DFT results

According to r2SCAN ΔSCF, a Zn atom (neighbours O at 1.89, 1.93, 2.09 and 2.23 Å; nearest metal Zn at 2.91 Å; 2.14 Å from the defect) at an O vacancy (charge +2; the missing O was bonded to 1 In, 1 Ga and 2 Zn; nearest metals Zn at 2.1 Å, Zn at 2.2 Å, Ga at 2.2 Å, In at 2.3 Å and Ga at 2.9 Å) in amorphous InGaZnO4 quenched at 3 K/ps (remark: not checked against measurements; a learned potential made the glass; without the cell's charged background, about 0.2 eV higher per unit of positive charge) has a core-level Zn 2p binding-energy shift (relative to its element's mean in the defect-free film) of 0.45 eV.